First-principles data

interstitial B near the interface of HfO2/SiO2 on Si(001) (model 2), 0.0 Å into the amorphous SiO2 from interface 3, the second interface of SiO2 with HfO2, bonded to 2 O at charge +3, bonded to 2 Hf + 1 O at charge -1 | HISS (remark: one site in one model; one charge is only metastable; includes a wider rearrangement of the stack; the defect moves or rebonds away from this site; not converged with the cell's size; its depth differs with its charge; the same calculation in HSE06 missed its lab check) | transition level above valence band of Si (+3/+1): -0.70 eV | transition level above valence band of Si (+2/+1): -1.47 eV | transition level above valence band of Si (+1/0): 3.54 eV | transition level above valence band of Si (+1/-1): 2.70 eV
interstitial O near the interfaces of the Hf₀.₅Zr₀.₅O₂/SiO₂ stack on Si(001), 1.5 Å into the amorphous SiO2 from interface 2, the first interface of SiO2 with Hf0.5Zr0.5O2, bonded to 1 O + 1 Si at charge 0, bonded to 2 Si at charge -2 | r2SCAN (remark: one site in one model; one charge is only metastable; the defect moves or rebonds away from this site; not converged with the cell's size; its depth differs with its charge; the same calculation in HSE06 missed its lab check) | transition level above valence band of Si (-1/-2): -1.49 eV
N vacancy complexed with added hydrogen near the interface of a Si₃N₄ film with its Si(001) substrate, 0.3 Å from interface 1 on the amorphous Si₃N₄ side | HISS (remark: one site in one model; a metastable level in HSE06; the passivant doesn't stay bonded at the defect; the defect moves or rebonds away from this site; includes a wider rearrangement of the stack; the same calculation in HSE06 missed its lab check) | transition level above valence band of Si (+2/+1): 1.18 eV
substitutional Ti on the Si site with added H near the Si₄O₅N₂/Si(001) interface, Si side of interface 1, d = 3.1 Å | r2SCAN (remark: one site in one model; the passivant doesn't stay bonded at the defect; includes a wider rearrangement of the stack; not checked against measurements) | transition level above valence band of Si (+1/0): 0.05 eV